| compound | symmetry | case | functional | result |
|---|---|---|---|---|
| (101) Bi4O3Sr10 surface | I4/mmm, No. 139 | outermost layer SrO, subsurface Sr, SrO and Sr and, on the other side, outermost layer Sr, subsurface Bi | r²SCAN+rVV10 | mean surface energy 0.47 J/m²; mean tensile surface stress averaged over directions 1.2 N/m |
| (111) A15 Mo3Sn surface | - | outermost layer 3 Mo, subsurface Sn and, on the other side, outermost layer Sn, subsurface 3 Mo | DFT (r2SCAN) | mean surface energy 2.63 J/m²; mean tensile surface stress averaged over directions 2.3 N/m |
| (101) AuMg2PtSr surface | I4mm, No. 107 | outermost layer half a plane of Sr, subsurface Mg | DFT (r2SCAN) | mean surface energy 0.94 J/m²; mean tensile surface stress averaged over directions 0.6 N/m |
| Zr3Te | I-4 | (101) surface, ending in Te over Zr | DFT (r2SCAN) | mean surface energy 1.27 J/m²; mean tensile surface stress averaged over directions 1.9 N/m |
| (0001) FeIrO6Zn surface | P-31c, No. 163 | outermost layer 3 O, subsurface FeIr and, on the other side, outermost layer Zn, subsurface 3 O | DFT (r2SCAN) | mean surface energy 0.80 J/m²; mean tensile surface stress averaged over directions -1.7 N/m |
| (001) MoW3 surface | P2/m, No. 10 | outermost layer Mo, subsurface W and, on the other side, outermost layer W, subsurface W and W | DFT (r2SCAN) | mean surface energy 3.48 J/m²; mean tensile surface stress averaged over directions 3.4 N/m |
| (001) BaIn2PdSn surface | I4mm, No. 107 | outermost layer half a plane of Ba, subsurface Sn and, on the other side, outermost layer half a plane of Ba, subsurface Pd | DFT (r2SCAN) | mean surface energy 0.87 J/m²; mean tensile surface stress averaged over directions 0.2 N/m |
| (101) CuTi2 surface | I4/mmm, No. 139 | outermost layer Ti, subsurface Ti and, on the other side, outermost layer Cu, subsurface Ti | DFT (r2SCAN) | mean surface energy 2.37 J/m²; mean tensile surface stress averaged over directions 2.3 N/m |
| (101) Ni4Sb4Ti3 surface | I-42m, No. 121 | outermost layer half a plane of Sb, subsurface Ni | DFT (r2SCAN) | mean surface energy 1.62 J/m²; filled surface states above valence top 0.24 eV; empty surface states below conduction bottom 0.38 eV; mean tensile surface stress averaged over directions 1.3 N/m |
| (0001) C14 Mn2Ti surface | - | outermost layer Mn, subsurface Ti and, on the other side, outermost layer Ti, subsurface 3 Mn | DFT (r2SCAN) | mean surface energy 2.58 J/m²; mean tensile surface stress averaged over directions -1.0 N/m |
| Y2Sc4Al3C3 | C2/c | (110) surface, ending in Al over Y, C, Y, Al, Y, C, Sc, Sc and C and, on the other side, ending in Y over C and Sc | DFT (r2SCAN) | mean surface energy 1.54 J/m²; mean tensile surface stress averaged over directions 0.6 N/m |
| Fe3PtN | Pm-3m | (100) surface, ending in FePt over Fe2N and, on the other side, ending in Fe2N over FePt | DFT (r2SCAN) | mean surface energy 1.78 J/m²; mean tensile surface stress averaged over directions 2.5 N/m |
| (10-11) Al5Mo surface | P321, No. 150 | outermost layer Al (out of 7 Al), subsurface half a plane of Al, Al (out of Mo2Al3), Al (out of 6 Al), half a plane of Al, Al (out of MoAl2), Mo (out of MoAl), 3 Al (out of 5 Al), Al, Al (out of MoAl2), Mo (out of MoAl), half a plane of Al, 4 Al (out of 6 Al), Al, Mo2Al2 (out of Mo2Al3), half a plane of Al, 4 Al (out of 7 Al) and 2 Al and, on the other side, outermost layer 3 Al (out of 7 Al), subsurface half a plane of Al, Al (out of Mo2Al3), 2 Al (out of 6 Al), half a plane of Al, Al (out of MoAl), MoAl (out of MoAl2), MoAl, 2 Al (out of 5 Al), Al, Al (out of MoAl), MoAl (out of MoAl2), MoAl, half a plane of Al, 5 Al (out of 6 Al), Al, Mo2Al2 (out of Mo2Al3), half a plane of Al, 6 Al (out of 7 Al) and 2 Al | DFT (r2SCAN) | mean surface energy 1.68 J/m²; mean tensile surface stress averaged over directions 1.3 N/m |
| (111) CaO4Pd3 surface | Pm-3n, No. 223 | outermost layer Pd3O4, subsurface Ca and, on the other side, outermost layer Ca, subsurface Pd3O4 | DFT (r2SCAN) | mean surface energy 1.59 J/m²; mean tensile surface stress averaged over directions 1.1 N/m |
| HfAuGa | P-6m2 | (10-10) surface, ending in Ga over Hf and, on the other side, ending in Au over Hf | DFT (r2SCAN) | mean surface energy 1.94 J/m²; mean tensile surface stress averaged over directions 3.7 N/m |
| (100) Ba2BiInO6 surface | Fm-3m, No. 225 | outermost layer Ba2O2, subsurface BiInO4 and, on the other side, outermost layer BiInO4, subsurface Ba2O2 | DFT (r2SCAN) | mean surface energy 1.05 J/m²; mean tensile surface stress averaged over directions 1.2 N/m |